DFT results

Q: What does r2SCAN+D3(BJ)-ATM give for the (11-20) surface of BeZn3S2Se2 [R3m] (3.8 Å film)?
A: The CBM depth below vacuum is 2.86 eV.